Calculated properties

Task: estimate the ωB97X-D3(BJ) result for the gas-phase abstraction Sc(MeCp)3 + OH → Sc(cyclo[C(CH2)CHCHCHCH])(MeCp)2 + H2O.
Answer: Hirshfeld charge on the Sc in the first product 0.38 e, O-H distance (new bond in the second product) 0.96 Å, O-H Mayer bond order (new bond in the second product) 1.00 and Hirshfeld charge on the O in the second product -0.33 e